Q: What does HSE06 ΔSCF on r²SCAN+rVV10 geometries give for a C atom (bonded to 3 H and Si; one of 3 alike) of intact adsorbed SiMe3(NMe2) on clean monoclinic HfO$_2$($\bar{1}$11) surface (θ = 0.76 nm⁻²) (remark: its lab check passed, but had no case like this)?
A: The binding energy E$_b$ of the carbon 1s level with respect to the vacuum level of the surface without adsorbates (calibrated to one measured line) is 289.95 eV.

Q: What does r2SCAN meta-GGA give for an N vacancy in an a-Al$_2$O$_3$ stack contacted on both sides by TaN(001) electrodes (electrode side of interface 1, 4.4 Å from the interface, 6 Ta neighbours, 8.0×10¹³ /cm²) (remark: one site in one model)?
A: The shortest Ta–Ta interatomic distance across the vacancy is 2.84 Å.

Q: What does r2SCAN meta-GGA give for an O atom (bonded to 1 In and 2 Ga; 2.85 Å from the defect) at an O vacancy holding one H (charge +1; as H on metal; the missing O was bonded to 2 In, 1 Ga and 1 Zn; nearest metals Ga at 1.9 Å, In at 2.4 Å, In at 2.5 Å, Zn at 2.6 Å and In at 3.4 Å) in amorphous In-Ga-Zn oxide (In:Ga:Zn = 3:1:1) (remark: not checked against measurements; a learned potential made the glass; without the cell's charged background, about 0.2 eV higher per unit of positive charge; with the core hole its sign may differ)?
A: The initial-state O 1s core-level binding energy shift relative to the O average in the defect-free film is 0.28 eV and the O 1s binding energy shift in the initial-state approximation, relative to the same atom without the defect is 0.10 eV.

Q: What does r²SCAN ΔSCF on r²SCAN+rVV10 geometries give for a C atom (bonded to 3 H and N; one of 8 alike) of intact adsorbed Ta(NMe2)5 on clean Ru(0001) surface (θ = 0.99 nm⁻²) (remark: not checked against measurements; at best metastable, as a reacted form is lower)?
A: The shift in carbon 1s binding energy from that of carbon bonded to 3 H and N in gaseous pentakis(dimethylamino)tantalum, after addition of the adsorbate-free surface's work function is -0.06 eV, the initial-state part of the C 1s shift (relative to C bonded to 3 H and N in gaseous Ta(NMe2)5, after adding the adsorbate-free surface's work function) is 1.91 eV and the final-state (screening) part of the C 1s shift (relative to C bonded to 3 H and N in gaseous Ta(NMe2)5, after adding the adsorbate-free surface's work function) is -1.97 eV.

Task: estimate the LAK ΔSCF on r²SCAN geometries result for a Ga atom (neighbours O at 1.81, 1.83, 1.84 and 1.90 Å; nearest metal Zn at 2.74 Å) in amorphous InGaZnO4 of low density (5.24 g/cm³) (defect-free, quenched sample 4) (remark: not checked against measurements; a learned potential made the glass).
Answer: Ga 2p chemical shift in binding energy, referenced to the average of all Ga sites in the defect-free film -0.34 eV

Q: What does PBEsol on HSE06 geometries give for a $\mathrm{Fe_{Ga}}$ center in wurtzite gallium mononitride in P6$_3$mc, #186 (charge -1, spin 2, about Cs symmetry, nucleus: Ga with 4 N at 1.92 to 1.96 Å, 3.15 Å from the atom with the most spin) (remark: not a gapped ground state in this method)?
A: The ⁶⁹Ga quadrupolar coupling constant C$_Q$ is -9.58 MHz and the atomic spin population (Voronoi partitioning) is 0.009 electrons.

Task: estimate the r2SCAN meta-GGA result for an In atom (bonded to 6 O at 2.06 to 2.38 Å) in amorphous 10:1:1 indium-gallium-zinc oxide (defect-free, melt-quenched sample 1) (remark: such values missed their lab check, which had only other elements; a learned potential made the glass).
Answer: ¹¹⁵In quadrupolar coupling constant C_Q 233 MHz and quadrupolar asymmetry parameter η$_Q$ 0.75

Task: estimate the rev-vdW-DF2//r²SCAN+rVV10 result for the etch step (*O)2SiF(OH) + HF(g) + H2O(g) → (*O)SiF2(OH) + *OH + H2O(g) (HF breaking the Si-O back bond, with H2O as the proton's relay) on α-quartz SiO2(0001) with 9.7 geminal silanols per nm² (1.44 nm² cell) (remark: r2SCAN+rVV10 missed its lab check on barriers; a higher saddle may lie on the way; the saddle covers only a later part of the step; the saddle covers only part of the step).
Answer: transition-state energy relative to the adsorbed products 0.62 eV

Task: estimate the HSE06 hybrid DFT result for zirconium substituting for molybdenum next to one hydrogen adatom in free-standing monolayer 2H-MoS$_2$ (remark: the same atoms are lower as another defect; a lower bound, as the guest's own compounds aren't counted; not checked against measurements).
Answer: energy of formation of the charge-neutral defect in molybdenum-rich conditions, using hcp Zr as the Zr source and H$_2$ gas as the H source -0.12 eV and energy of formation of the charge-neutral defect in sulfur-rich conditions, using hcp Zr as the Zr source and H$_2$ gas as the H source -3.05 eV

Task: estimate the PBEsol on rescaled r²SCAN geometries result for the Al_Mo–Al_Mo defect pair in cubic molybdenum in Im$\bar{3}$m, #229 (108-site supercell, 2.76 Å apart, on lattice sites 2.73 Å apart, sharing no host neighbours) (remark: the same calculation in r2SCAN missed its lab check on indium's pairs in Cu and Ag).
Answer: pair binding energy (positive when binding is favorable) -0.329 eV

Q: What does rev-vdW-DF2//r²SCAN+rVV10 give for I-covered Al(111) at a coverage of 4.8 I atoms/nm², starting from the clean surface (cell area 0.83 nm²) (remark: r2SCAN+rVV10 missed its lab check on level shifts)?
A: The electron work function is 5.06 eV and the ΔΦ relative to the unmodified surface is 0.82 eV.

Task: estimate the HSE06 on r²SCAN geometries result for a Zn atom (bonded to 4 O; 2.97 Å from the defect) at interstitial H (charge -1; as H on metal; nearest metals In at 1.9 Å, In at 1.9 Å, Zn at 3.0 Å, Ga at 3.3 Å and In at 3.4 Å) in amorphous 2:2:1 indium-gallium-zinc oxide (remark: such values missed their lab check; a learned potential made the glass; usually not the lowest form at this charge).
Answer: ⁶⁷Zn quadrupolar coupling constant C_Q -27.7 MHz